{"formula": "tetragonal ordered Ta0.625Nb0.375", "sg": "P4/mmm, #123", "xc": "r2SCAN", "lattice parameter a [Å]": 3.302, "lattice constant c [Å]": 13.21, "crystallographic density D_x [g cm⁻³]": 13.63, "average nearest-neighbor distance [Å]": 2.855}
{"formula": "cubic ordered Mg0.25Cd0.75S", "sg": "P-43m, #215", "xc": "r2SCAN", "lattice parameter a [Å]": 5.827, "crystallographic density D_x [g cm⁻³]": 4.110, "average nearest-neighbor distance [Å]": 2.488}
{"formula": "orthorhombic magnesium vanadium oxide MgVO3", "sg": "Cmcm, #63", "case": "under uniaxial strain of -2% in the [001] direction", "xc": "HSE06", "lattice parameter a [Å]": 5.258, "unit-cell parameter b [Å]": 10.16, "lattice constant c [Å]": 5.113, "crystallographic density D_x [g cm⁻³]": 2.996, "average nearest-neighbor distance [Å]": 1.813, "smallest first-neighbour distance of vanadium [Å]": 1.636}
{"formula": "tetragonal intermetallic YGaAl2", "sg": "P4/mmm, #123", "xc": "r2SCAN", "lattice parameter a [Å]": 4.216, "lattice constant c [Å]": 4.284, "crystallographic density D_x [g cm⁻³]": 4.635, "average nearest-neighbor distance [Å]": 2.981}
{"formula": "CsBiTe2", "sg": "R3m", "xc": "r2SCAN", "lattice parameter a [Å]": 4.617, "lattice constant c [Å]": 27.01, "crystallographic density D_x [g cm⁻³]": 5.965, "average nearest-neighbor distance [Å]": 3.342}
{"formula": "orthorhombic ordered Sr0.25Ca0.75Te0.5S0.5", "sg": "Cmmm, #65", "case": "(001)-plane biaxial strain: +1.5%", "xc": "r2SCAN", "lattice parameter a [Å]": 8.796, "unit-cell parameter b [Å]": 12.62, "lattice constant c [Å]": 4.296, "crystallographic density D_x [g cm⁻³]": 3.671, "average nearest-neighbor distance [Å]": 3.063, "smallest first-neighbour distance of strontium [Å]": 3.122}
{"formula": "Al2B3P4Sb", "sg": "R3m", "xc": "r2SCAN", "lattice parameter a [Å]": 3.574, "lattice constant c [Å]": 44.63, "crystallographic density D_x [g cm⁻³]": 3.351, "average nearest-neighbor distance [Å]": 2.117}
{"formula": "monoclinic ordered AuIn0.5Al0.5SSe", "sg": "C2, #5", "case": "(010)-plane biaxial strain: -1%", "xc": "r2SCAN", "lattice parameter a [Å]": 8.080, "crystallographic density D_x [g cm⁻³]": 6.361, "average nearest-neighbor distance [Å]": 2.360, "ε_zz (z normal to the (010) plane) [%]": 1.209}
{"formula": "rutile NbO2", "sg": "P42/mnm", "case": "at 2.5 GPa", "xc": "PBEsol", "lattice parameter a [Å]": 4.907, "lattice constant c [Å]": 2.876, "crystallographic density D_x [g cm⁻³]": 5.989, "average nearest-neighbor distance [Å]": 2.004, "measured": "NbO2 (C4 (rutile type), P42/mnm) at ambient pressure: a = 4.82, c = 2.98 Å; NbO2 (rutile type, P42/mnm) at ambient pressure: density 5.9 g/cm³"}
{"formula": "BaRhSbO6", "sg": "P312", "xc": "HSE06", "lattice parameter a [Å]": 5.252, "lattice constant c [Å]": 5.762, "crystallographic density D_x [g cm⁻³]": 5.526, "average nearest-neighbor distance [Å]": 2.032}
{"formula": "orthorhombic hafnium titanium nickel silicide HfTiNiSi3", "sg": "Amm2, #38", "xc": "r2SCAN", "lattice parameter a [Å]": 3.587, "unit-cell parameter b [Å]": 3.719, "lattice constant c [Å]": 13.35, "crystallographic density D_x [g cm⁻³]": 6.889, "average nearest-neighbor distance [Å]": 2.515}
{"formula": "trigonal BaLuO6Br", "sg": "P312, #149", "case": "pressure: 6 GPa", "xc": "r2SCAN", "lattice parameter a [Å]": 5.366, "lattice constant c [Å]": 5.288, "crystallographic density D_x [g cm⁻³]": 6.147, "average nearest-neighbor distance [Å]": 1.917, "smallest first-neighbour distance of oxygen [Å]": 1.781, "largest O–ligand distance in the first coordination shell [Å]": 1.781}
{"formula": "triclinic ordered Cd0.5Zn0.5SiSb0.5P1.5", "sg": "P1, #1", "case": "pressure: 6 GPa", "xc": "HSE06", "lattice parameter a [Å]": 5.540, "unit-cell parameter b [Å]": 5.627, "lattice constant c [Å]": 6.533, "crystallographic density D_x [g cm⁻³]": 4.514, "average nearest-neighbor distance [Å]": 2.299, "smallest first-neighbour distance of silicon [Å]": 2.217}
{"formula": "tetragonal TlInCd2F4Cl2", "sg": "I4mm, #107", "case": "pressure: 1 GPa", "xc": "r2SCAN", "lattice parameter a [Å]": 6.237, "lattice constant c [Å]": 10.62, "crystallographic density D_x [g cm⁻³]": 5.554, "average nearest-neighbor distance [Å]": 2.398, "smallest first-neighbour distance of cadmium [Å]": 2.229, "largest Cd–ligand distance in the first coordination shell [Å]": 2.520}
{"formula": "monoclinic K3GeSe3", "sg": "C2/m, #12", "case": "(010)-plane biaxial strain: -3.6%", "xc": "r2SCAN", "lattice parameter a [Å]": 8.758, "unit-cell parameter b [Å]": 13.27, "lattice constant c [Å]": 8.168, "crystallographic density D_x [g cm⁻³]": 3.344, "average nearest-neighbor distance [Å]": 2.721, "smallest first-neighbour distance of selenium [Å]": 2.352, "measured": "unstrained K3GeSe3 (phase not stated): density 3.21 g/cm³ (single crystal, calculated from X-ray cell)"}
{"formula": "RbClF6", "sg": "R-3m", "xc": "r2SCAN", "remark": "doubtful: two programs disagree under PBEsol", "lattice parameter a [Å]": 7.658}